Simulation summary

Formula & Functional & Remark & Single-path hopping rate in the second most favourable direction at 25 °C [s⁻¹] & Single-path hopping rate in the second most favourable direction at 100 °C [s⁻¹] & Single-path hopping rate in the second most favourable direction at 250 °C [s⁻¹] & Single-path hopping rate in the second most favourable direction at 400 °C [s⁻¹] \\
\hline
isolated Co adatom on the bare GaN(10-10) surface & transition-state theory on HSE06//r2SCAN+rVV10 with r2SCAN+rVV10's prefactor & the same calculation in r2SCAN+rVV10 missed its lab check on barriers; functionals disagree on its spin & 5.7e-12 & 3.7e-07 & 0.11 & 120 \\